DFT results

With LC-ωPBE-D3(BJ)/SMD//B3LYP-D4, we obtain for the reaction of aqueous HF with Si(GeH3)F2-H (a cluster model of SiGe) that breaks the Si-H bond (3 extra explicit H2O, [etchant] = 1 M, associative pathway) (remark: this method missed its lab check; the change with temperature is unreliable) a log10(k_Eyring/s⁻¹) per bond at 80 °C with 1 mol/L etchant of 2.6.
With LC-ωPBE-D3(BJ)/SMD//B3LYP-D4, we obtain for the aqueous-phase reaction of SiH3–OSiH3 (HSQ cluster model) with HF plus H3O⁺ that breaks the Si–O bond (3 additional explicit water molecules, 1 M preassociated etchant, associative pathway) (remark: this method missed its lab check; the change with temperature is unreliable) a log10 of the Eyring rate constant per bond (s⁻¹) at 80 °C and 1 M preassociated etchant of 3.2.
With ωB97M-V/C-PCM//B3LYP-D4, we obtain for the reaction of the HF2⁻ anion with Si(OSiH3)2F–OSiH3 (model compound for SiO2) that cleaves the Si–O linkage in water (3 extra explicit H2O, [etchant] = 1 M, associative pathway) (remark: this method missed its lab check; the change with temperature is unreliable; B3LYP-D4 and ωB97M-V disagree, so the saddle may be misplaced) a log10(k_Eyring/s⁻¹) per bond at 80 °C with 1 mol/L etchant of 2.7.
Calculations on the aqueous cleavage of the Si-Cl bond of SiCl(OH)2-Cl by water (3 further explicit waters, in pure water, associative path) with ωB97M-V/C-PCM//B3LYP-D4 (remark: this method missed its lab check; the change with temperature is unreliable) yield a log10 of the per-bond transition state theory rate in s⁻¹ at 80 °C in pure H2O of 6.4 and a log10 of the per-bond transition state theory rate in s⁻¹ at 160 °C in pure H2O of 6.1.
Calculations on oxidation by aqueous H2O2 of the Ge–H bond in SiGe modeled as a GeH(SiH3)F–H cluster (explicit solvation by 3 extra waters, 1 molar etchant, oxidation in more than one elementary step) with DLPNO-CCSD(T)/CBS//B3LYP-D4 plus ωB97M-V/SMD solvation (remark: this method missed its lab check; the change with temperature is unreliable; ωB97M-V's barriers for Ge and SiGe are far above those from measured etch rates) yield a log10(k_Eyring/s⁻¹) per bond at 80 °C with 1 mol/L etchant of -10.4.
Calculations on Si-Cl cleavage in Si(SiH3)3-Cl by F⁻ (halogen-etched Si cluster model, aqueous) (no further explicit waters, etchant at 1 mol/L, direct path with no adduct) with ωB97M-V/C-PCM//B3LYP-D4 (remark: this method missed its lab check; the change with temperature is unreliable; rough, as its top isn't a saddle; with so few waters the separated reactants lie too high, so the etchant seems too reactive) yield a log10(k_Eyring/s⁻¹) per bond at 80 °C with 1 mol/L etchant of 9.2.
Calculations on Cl⁻ attack on an In(OH)2(H2O)-OIn(OH)2(H2O) cluster representing In2O3 with In–O bond rupture in aqueous medium (3 extra explicit H2O, [etchant] = 1 M, incoming ligand coordinates to the metal first) with LC-ωPBE-D3(BJ)/SMD//B3LYP-D4 (remark: this method missed its lab check; the change with temperature is unreliable; the metal has fewer neighbors than in many solids, so may react far more easily than its film; the metal may hold too few waters; ωB97M-V's barriers on metals are below measured ones; forms with a further bridge, which can be much lower, were left out) yield a log10(k_Eyring/s⁻¹) per bond at 80 °C with 1 mol/L etchant of 6.8.
Calculations on the SiH-NH + HF2⁻ reaction (aq, Si–N cleavage, corner site of the Si4(NH)6 cage model of silicon nitride, other corners bearing H) (3 extra explicit H2O, [etchant] = 1 M, associative pathway) with r2SCAN-D4/SMD//B3LYP-D4 (remark: this method missed its lab check; the change with temperature is unreliable; ωB97M-V's Si-N barriers are far below those from measured etch rates) yield a log10(k_Eyring/s⁻¹) per bond at 80 °C with 1 mol/L etchant of 7.0.
Calculations on the aqueous cleavage of the Ga-O bond of Ga(OH)2(H2O)-OSn(OH)3 (a cluster model of an oxide of In, Ga, Zn or Sn, such as IGZO or ITO) by HF2⁻ (3 further explicit waters, etchant at 1 mol/L, a path on which the metal first binds the new group) with LC-ωPBE-D3(BJ)/SMD//B3LYP-D4 (remark: this method missed its lab check; the change with temperature is unreliable; the metal has fewer neighbors than in many solids, so may react far more easily than its film; the metal may hold too few waters; ωB97M-V's barriers on metals are below measured ones; forms with a further bridge, which can be much lower, were left out) yield a log10(k_Eyring/s⁻¹) per bond at 80 °C with 1 mol/L etchant of 9.9.
With ωB97M-V/C-PCM//B3LYP-D4, we obtain for Si–O scission (cluster: Si(OSiH3)2(CH3)-OSiH3, model for: low-k OSG, etchant: aq. OH⁻) (3 extra explicit H2O, [etchant] = 1 M, associative pathway) (remark: this method missed its lab check; the change with temperature is unreliable) a log10(k_Eyring/s⁻¹) per bond at 80 °C with 1 mol/L etchant of 3.1.
With LC-ωPBE-D3(BJ)/SMD//B3LYP-D4, we obtain for the acid hydrolysis of the Si–C bond in Si(OH)3-C(SiH3)3 (a cluster model of SiC or SiCO) by H3O⁺ in aqueous solution (3 extra explicit H2O, [etchant] = 1 M, associative pathway) (remark: this method missed its lab check; the change with temperature is unreliable; probably too high, as the hydronium must stay beside the bond) a log10(k_Eyring/s⁻¹) per bond at 80 °C with 1 mol/L etchant of -16.5 and a log10(k_Eyring/s⁻¹) per bond at 160 °C with 1 mol/L etchant of -13.1.
Calculations on the aqueous cleavage of the Si-Si bond of SiH2(SiH3)-SiH3 (a cluster model of silicon) by water (helped by NH3) (3 further explicit waters, etchant at 1 mol/L, associative path) with LC-ωPBE-D3(BJ)/SMD//B3LYP-D4 (remark: this method missed its lab check; the change with temperature is unreliable) yield a log10(k_Eyring/s⁻¹) per bond at 80 °C with 1 mol/L etchant of -2.4.
Calculations on the Si(OH)-NH + OH⁻ reaction (aq, Si–N cleavage, corner site of the Si4(NH)6 cage model of silicon nitride, other corners bearing H) (3 extra explicit H2O, [etchant] = 1 M, associative pathway) with PBE0-D3(BJ)/SMD//B3LYP-D4 (remark: this method missed its lab check; the change with temperature is unreliable; ωB97M-V's Si-N barriers are far below those from measured etch rates) yield a log10(k_Eyring/s⁻¹) per bond at 80 °C with 1 mol/L etchant of 3.4.
Calculations on F⁻ attack on a MoO2(OH)-OMoO2OH cluster representing MoO3 with Mo–O bond rupture in aqueous medium (3 extra explicit H2O, [etchant] = 1 M, incoming ligand coordinates to the metal first) with DLPNO-CCSD(T)/CBS//B3LYP-D4 plus ωB97M-V/SMD solvation (remark: this method missed its lab check; the change with temperature is unreliable; the vibrations don't confirm a saddle; the metal has fewer neighbors than in many solids, so may react far more easily than its film; the metal may hold too few waters; ωB97M-V's barriers on metals are below measured ones; forms with a further bridge, which can be much lower, were left out) yield a log10(k_Eyring/s⁻¹) per bond at 80 °C with 1 mol/L etchant of 6.5.
Calculations on the aqueous-phase F⁻ attack that cleaves the Si–N bond of the SiN_x model cluster Si(OH)3-NH2 (no further explicit waters, etchant at 1 mol/L, associative path) with ωB97M-V/C-PCM//B3LYP-D4 (remark: this method missed its lab check; the change with temperature is unreliable; with so few waters the separated reactants lie too high, so the etchant seems too reactive; ωB97M-V's Si-N barriers are far below those from measured etch rates) yield a log10(k_Eyring/s⁻¹) per bond at 80 °C with 1 mol/L etchant of 2.0.
With ωB97M-V/C-PCM//B3LYP-D4, we obtain for the aqueous cleavage of the Ge-O bond of Ge(GeH3)3-OGeH3 (a cluster model of germanium's native oxide) by OH⁻ (3 further explicit waters, etchant at 1 mol/L, associative path) (remark: this method missed its lab check; the change with temperature is unreliable; rough, as its top isn't a saddle) a log10(k_Eyring/s⁻¹) per bond at 80 °C with 1 mol/L etchant of 5.1.